DFT results

According to r²SCAN-D4//ωB97X-D3(BJ), dissociative ionization of gaseous SiCl(OH) into Si(OH) + Cl⁺ + 2 e⁻ by electron impact (remark: not checked against measurements) has a 0 K thermochemical threshold energy of 17.65 eV. According to r²SCAN molecular dynamics, one impact of a neutral 8 eV He atom on clean W(100) surface (incident along the normal, on a line that passes 0.70 Å from W at the top and 1.57 Å from W 1.5 Å below the top, slab at 0 K, at the moment of the greatest force on the projectile) (remark: one trajectory, not a mean) has a projectile force F_proj of 27.0 eV/Å, a distance r from the incident particle to the nearest W atom of 1.29 angstrom, a projectile depth below the topmost host atom (negative if above) of -1.03 angstrom and an instantaneous projectile kinetic energy of 2.02 eV. At the HSE06 on r²SCAN geometries level, an O atom (bonded to 3 Ga at 1.82 to 1.91 Å) in amorphous ternary oxide containing indium and gallium in a mole ratio of 1 to 5 (no defects, quench #2) (remark: such values missed their lab check; a learned potential made the glass) shows a ¹⁷O quadrupolar coupling constant C_Q of 6.79 MHz. At the DFT-r2SCAN level, single-layer NbOCl2 with the NbOI2-type structure (+2% in-plane biaxial strain, coherent polarization reversal, lattice parameters held fixed) (remark: not checked against measurements) shows a switching barrier of 98.44 meV per 8-atom cell. At the r²SCAN ΔSCF on r²SCAN+rVV10 geometries level, a Ta atom (bonded to 5 Cl, and to 3 Rh of the surface) of intact adsorbed TaCl5 on clean Rh(111) surface (surface coverage 1.01 nm⁻²) (remark: its lab check passed, but had no case like this; its calibration, in a metal, may not carry over; less sure for a transition metal in a compound) shows a Ta 4f7/2 BE (vs. EF, one-point calibration to experiment) of 24.35 eV. According to PBE0-D3(BJ), the gas-phase reaction MgCl(OiPr) → MgCl + OiPr (remark: not checked against measurements) has a reaction enthalpy for bond cleavage at 298 K of 370.8 kJ mol⁻¹ and a molar reaction entropy Δ_rS_m at 298 K and 1 bar of 153 J/(mol K). According to scalar-relativistic r²SCAN, a pair of neutral Ni and Ag atoms in vacuum (pair energy minus the sum of the isolated-atom energies, lowest state found) (remark: not checked against measurements) has a V(r = 0.3 Å) of 8319.9 eV, a V(r = 0.35 Å) of 5593.1 eV, a V(r = 0.4 Å) of 3881.8 eV, a V(r = 0.45 Å) of 2791.1 eV, a V(r = 0.5 Å) of 2035.4 eV and a V(r = 0.6 Å) of 1061.9 eV. According to PBEsol on r²SCAN+rVV10 geometries, an unsupported (010) nanosheet comprising 6 cationic layers of orthorhombic Pca21-Hf0.5Zr0.5O2 (peroxo species formed by adding 2 O to each surface of a 27 Å² cell, c-axis polarization, Hf and Zr occupying alternate cation planes) (remark: not checked against measurements) has a surface energy (mean of both faces, relative to the crystal and free O2 at 0 K) of 1.84 J/m2, a total energy referenced to the bulk monoclinic (P21/c) crystal and isolated O2 molecules at T = 0 K of 563.5 meV per cation, an energy of the uncleaved crystal above the bulk monoclinic phase (space group P21/c) of 55.2 meV per cation, a peroxide formation energy per added O, referenced to the clean slab and O2 (negative = exothermic) of 0.029 eV and an absolute electrostatic potential energy difference between the vacuum regions on either side of the slab of 0.01 eV. According to B3LYP-D4/C-PCM with no outer waters, the [Co(NH3)2(OH)(H2O)3]⁺ cation in water (octahedral coordination, spin quartet) has a highest harmonic frequency of 3840 cm^-1. According to DFT-r2SCAN, interstitial argon (Ar_i) in diamond cubic silicon (charge state q = 0) has a diagonal element of the isotropic on-site force-constant matrix of Ar of 10.2 eV/Å². According to r²SCAN ΔSCF on r²SCAN+rVV10 geometries, a surface Hf atom (bonded to 5 O and F, and to N of the adsorbate; 3.3 Å below the adsorbate-free surface's top heavy atom) beside intact adsorbed SiMe3(NMe2) on amorphous HfO2 with 6.7 F per nm² (coverage 0.84 per nm²) (remark: its lab check passed, but had no case like this; one small patch, and a learned potential made the glass; the surface is metastable, as it has a lower form; less sure for a transition metal in a compound) has a Hf 4f7/2 binding energy shift relative to the substrate peak of 0.65 eV, an initial-state contribution to the substrate-referenced hafnium 4f7/2 binding-energy shift of 0.63 eV and a final-state contribution to the Hf 4f7/2 core-level shift relative to the substrate peak of 0.02 eV. At the PBE0-D3(BJ) on r²SCAN+rVV10 geometries level, the reaction Al-N + H2 → Al-H + H-N of one molecule with one Al-N bond in AlN in non-crystalline form (at one representative 1.97 Å Al–N bond, attacked Al coordinated by 4 N, leaving N by 4 Al at 89°, 107° and 112° to that bond) (remark: not checked against measurements; a learned potential made the glass; the search is unsure in glasses with a metal) shows an energy of the molecular precursor state relative to the gas-phase molecule plus the empty glass of 1.07 eV.